{"compound": "gas-phase reaction In(OiPr)3 + NH3 → In(NH2)(OiPr)2 + iPrOH", "method": "ωB97M-V//PBE0-D3(BJ)", "remark": "not checked against measurements", "reaction enthalpy at 298 K [kJ/mol]": 25.3, "Gibbs energy of reaction at 298 K and 1 bar [kJ/mol]": 9, "Gibbs energy of reaction at 500 K and 1 bar [kJ/mol]": -5, "Gibbs energy of reaction at 700 K and 1 bar [kJ/mol]": -20}
{"compound": "dissociation of adsorbed SiCl₂F into adsorbed SiCl₂ and F on Mo/Si-terminated tetragonal MoSi₂(110)", "method": "RPBE//rev-vdW-DF2", "remark": "not checked against measurements", "reaction energy (each species adsorbed separately) [eV]": 0.37}
{"compound": "clean (111) surface of copper", "system": "reaction HfCp(NMe2)3 → C11H22HfN3* + H* (by C-H scission; HfCp(NMe2)3 = (cyclopentadienyl)tris(dimethylamido)hafnium) at a full inhibitor layer of diethyl sulfide (bound by Et2S → C4H9S* + ½ H2; 2.7 per nm²), 10 Pa gas pressure, 1.48 nm² cell", "method": "transition-state theory on r2SCAN+rVV10", "remark": "not checked against measurements; a product has no bond to the surface, and might desorb; an unconfirmed saddle; assumes that the H is carried off; with estimated vibrations", "log10 of the net rate per site in s⁻¹, ignoring competing reactions (150 °C)": -9.8, "log10 of the net rate per site in s⁻¹, ignoring competing reactions (250 °C)": -8.5, "log10 of the net rate per site in s⁻¹, ignoring competing reactions (350 °C)": -7.5}
{"compound": "amorphous Al₂O₃ with 7.2 OH/nm²", "system": "reaction O-[C4H12NSi]* + MoOF4 → O-MoOF3* + [C4H12NSi]F at a full inhibitor layer of bis(dimethylamino)dimethylsilane (bound by SiMe2(NMe2)2 + H* → SiC4H12N* + C2H7N; 1.8 per nm²), 1.11 nm² surface unit cell", "method": "rev-vdW-DF2//r2SCAN+rVV10", "remark": "not checked against measurements; from a constrained structure, not a true saddle; one patch of a glass that a learned potential made; other bonds change too; the slab has a lower form", "transition-state energy (relative to the separated reactants) [eV]": 0.43, "activation barrier (from the adsorbed state) [eV]": 1.49}
{"compound": "SiO₂ film on the Si(001) substrate in model 4", "system": "Si atom (bonded to 5 O at 1.66 to 1.81 Å; 1.8 Å from the defect's centre; 3.9 Å into the amorphous SiO2 from the interface) at an O dangling bond (backed by one Si) (charge -1; 3.1 Å into the amorphous SiO2 from the interface) in a stack", "method": "HSE06 ΔSCF", "remark": "atoms' shifts narrowly missed their lab check; one small model of the interface; the frozen core made Si's shifts 12% too large in test molecules; includes this model's interface dipole", "core-level Si 2p binding-energy shift (relative to the mean line inside the Si without the defect) [eV]": 3.06}
{"compound": "clean (110) surface of tungsten", "system": "(cyclopentadienyl)trimethoxohafnium adsorbed on a full inhibitor layer of acetylacetone (enol) (bound by Hacac → C5H7O2* + ½ H2; 2.7 per nm²), less one molecule per cell,, 1.48 nm² surface unit cell", "method": "transition-state theory on optB88-vdW//r2SCAN+rVV10", "remark": "not checked against measurements; with estimated vibrations", "Arrhenius activation energy of molecular desorption (250 °C) [eV]": 2.01, "log10 of the rate constant of molecular desorption in s⁻¹ (150 °C)": 0.4, "log10 of the rate constant of molecular desorption in s⁻¹ (250 °C)": 5.0, "log10 of the rate constant of molecular desorption in s⁻¹ (350 °C)": 8.1}
{"compound": "unmodified (1̄11) face of monoclinic-phase HfO₂", "system": "reaction Hf(CF3COO)2* + CF3COOH(g) → Hf(CF3COO)3* + H* (on O) at a top Hf atom (originally bonded to 6 O), surface unit cell of 1.31 nm²", "method": "ωB97M-V//r2SCAN+rVV10", "remark": "not checked against measurements; a state may be metastable", "reaction energy of the ligand's uptake [eV]": -2.46}
{"compound": "CuAl₂ (copper dialuminide)", "space_group": "I4/mcm", "system": "point defect Fe_Cu", "method": "DFT (PBEsol)", "remark": "not checked against measurements; it's magnetic in only some functionals", "formation energy relative to that of Fe's most stable site (extreme Cu-rich limit, where a native defect costs no energy) [eV]": 0.00, "formation energy relative to that of Fe's most stable site (extreme Al-rich limit, where a native defect costs no energy) [eV]": 0.00, "formation energy relative to that of Fe's most stable site (chemical potentials midway between their two extremes) [eV]": 0.00}